DFT results

Compound & Symmetry & Method & Result \\
\hline
monoclinic tin(II) hydroxychloride & C2/m, no. 12 & r2SCAN+rVV10 & hole effective mass along [100] 0.53 mₑ; hole effective mass m$_{h}$* normal to the (001) plane 3.1 mₑ; hole effective mass along the b axis 5.5 mₑ \\
monoclinic C$_{8}$H$_{10}$Cl$_{2}$N$_{6}$Zn & C2/c, no. 15 & r2SCAN+rVV10 & hole effective mass along the b axis 3.2 mₑ; valence-band hole effective mass at an angle of 3° to a 4.1 mₑ \\
monoclinic HfSrNa$_{2}$S$_{4}$ & P2/m, no. 10 & DFT-r2SCAN & hole effective mass along the b axis 0.37 mₑ; valence-band hole effective mass at an angle of 2° to c 1.1 mₑ; hole effective mass m$_{h}$* at 2° from the (100) normal 15 mₑ \\
K2LiPO4 & C2/m & DFT-r2SCAN & valence-band hole effective mass at an angle of 19° to c 10 mₑ; hole effective mass along the b axis 28 mₑ; hole effective mass m$_{h}$* at 19° from the (100) normal 32 mₑ \\
CsLaMnCl6 & P312 & r2SCAN+U+rVV10 & effective hole mass parallel to the ab plane 19 mₑ; hole mass parallel to the c-axis 15 mₑ \\
tetragonal GaBa$_{2}$O$_{3}$F & P4/nmm, no. 129 & DFT-r2SCAN & effective hole mass parallel to the ab plane 1.1 mₑ \\
trigonal Mn$_{2}$CdTl$_{3}$F$_{9}$ & P-3m1, no. 164 & r2SCAN+U & effective hole mass parallel to the ab plane 15 mₑ \\
Sr2CoInO5 & Cmc21 & r2SCAN+U & hole effective mass along the b axis 2.6 mₑ; hole effective mass along [100] 22 mₑ; hole mass parallel to the c-axis 26 mₑ \\
monoclinic LiK$_{5}$Ge$_{2}$O$_{7}$ & P2$_{1}$/c, no. 14 & DFT-r2SCAN & hole mass parallel to the c-axis 12 mₑ; hole effective mass along the b axis 27 mₑ; effective mass of holes normal to the (100) plane 38 mₑ \\
hexagonal ScH$_{2}$I$_{3}$ & P6$_{3}$/mmc, no. 194 & r2SCAN+rVV10 & effective hole mass parallel to the ab plane 1.0 mₑ; hole mass parallel to the c-axis 1.6 mₑ \\
Mg2TiO4 & C2 & DFT-r2SCAN & effective mass of holes at 32° to the ab-plane normal 6.7 mₑ; hole effective mass along the b axis 11 mₑ; effective hole mass 12° away from the [10−1] direction 12 mₑ \\
trigonal CaGeF$_{6}$ & P312, no. 149 & DFT-r2SCAN & hole mass parallel to the c-axis 39 mₑ \\
monoclinic PaFeAsO$_{5}$ & C2/c, no. 15 & r2SCAN+U & hole effective mass m$_{h}$* at 9° from the (100) normal 2.9 mₑ; valence-band hole effective mass at an angle of 9° to c 20 mₑ; hole effective mass along the b axis 26 mₑ \\
hexagonal BaZnBO$_{3}$F & P-6, no. 174 & DFT-r2SCAN & effective hole mass parallel to the ab plane 2.0 mₑ; hole mass parallel to the c-axis 7.8 mₑ \\
KNaPb2F6 & P21/c & DFT-r2SCAN & hole effective mass along the b axis 1.1 mₑ; valence-band hole effective mass at an angle of 4° to a 1.2 mₑ; effective mass of holes at 4° to the ab-plane normal 11 mₑ \\
Rb3ZnCl5 & I4/mcm & r2SCAN+rVV10 & effective hole mass parallel to the ab plane 6.0 mₑ; hole mass parallel to the c-axis 10 mₑ \\
monoclinic CrLaSbO$_{6}$ & Cc, no. 9 & r2SCAN+U & hole effective mass m$_{h}$* at 13° from the (100) normal 4.4 mₑ; valence-band hole effective mass at an angle of 13° to c 15 mₑ; hole effective mass along the b axis 15 mₑ \\
orthorhombic MgSr$_{2}$S$_{3}$ & Pnma, no. 62 & DFT-r2SCAN & hole mass parallel to the c-axis 0.55 mₑ; hole effective mass along [100] 1.5 mₑ; hole effective mass along the b axis 3.2 mₑ \\
tetragonal MnRbAs & P4/nmm, no. 129 & r2SCAN+rVV10 & effective hole mass parallel to the ab plane 0.55 mₑ \\
monoclinic ZrLiRbSe$_{3}$ & P2$_{1}$/m, no. 11 & r2SCAN+rVV10 & hole effective mass along [101] 0.45 mₑ; hole effective mass along the b axis 0.92 mₑ; effective hole mass 4° away from the [10−1] direction 31 mₑ \\
orthorhombic MoInMgO$_{4}$ & Imma, no. 74 & r2SCAN+U & hole effective mass along the b axis 2.4 mₑ; hole mass parallel to the c-axis 13 mₑ; hole effective mass along [100] 16 mₑ \\
trigonal NpPtNaO$_{6}$ & P-31c, no. 163 & DFT-r2SCAN & effective hole mass parallel to the ab plane 2.3 mₑ \\
monoclinic Cr$_{5}$KSe$_{8}$ & C2/m, no. 12 & DFT-r2SCAN & effective hole mass 15° away from the [10−1] direction 0.57 mₑ; hole effective mass along the b axis 2.0 mₑ; effective hole mass 25° away from the [101] direction 8.6 mₑ \\
NaTlIn2Br8 & R32 & r2SCAN+rVV10 & effective hole mass parallel to the ab plane 2.4 mₑ; hole mass parallel to the c-axis 2.7 mₑ \\
orthorhombic Al$_{4}$SrSe$_{7}$ & Pmn2$_{1}$, no. 31 & r2SCAN+rVV10 & hole effective mass along the b axis 1.5 mₑ; hole mass parallel to the c-axis 3.2 mₑ; hole effective mass along [100] 8.3 mₑ \\
triclinic In$_{2}$MnZnBr$_{6}$ & P1, no. 1 & r2SCAN+U+rVV10 & effective hole mass 3° away from the [01−1] direction 3.0 mₑ; effective hole mass 5° away from the [1−1−1] direction 7.2 mₑ; valence-band hole effective mass at an angle of 5° to a 9.6 mₑ \\
orthorhombic HgSr$_{2}$SbAs & Cmc2$_{1}$, no. 36 & r2SCAN+rVV10 & hole effective mass along [100] 0.25 mₑ; hole effective mass along the b axis 0.43 mₑ; hole mass parallel to the c-axis 1.4 mₑ \\
triclinic iron vanadate & - & r2SCAN+U & effective hole mass 19° away from the [111] direction 12 mₑ; effective hole mass 16° away from the [1−11] direction 14 mₑ \\
triclinic C$_{10}$H$_{5}$Cl$_{2}$NO$_{2}$ & P-1, no. 2 & r2SCAN+rVV10 & effective hole mass 9° away from the [111] direction 3.7 mₑ; effective hole mass 10° away from the [1−10] direction 18 mₑ; effective hole mass 10° away from the [11−1] direction 37 mₑ \\
orthorhombic C$_{9}$H$_{19}$AlN$_{2}$ & Pmmn, no. 59 & r2SCAN+rVV10 & hole effective mass along [100] 1.3 mₑ; hole effective mass along the b axis 1.7 mₑ; hole mass parallel to the c-axis 14 mₑ \\
szmikite (MnSO$_{4}$·H$_{2}$O) & - & r2SCAN+U & valence-band hole effective mass at an angle of 3° to c 2.7 mₑ; hole effective mass along the b axis 3.0 mₑ; hole effective mass m$_{h}$* at 3° from the (100) normal 16 mₑ \\
Rb2ScNpTe4 & P2/m & r2SCAN+rVV10 & hole effective mass along the b axis 0.24 mₑ; effective hole mass 3° away from the [101] direction 5.8 mₑ \\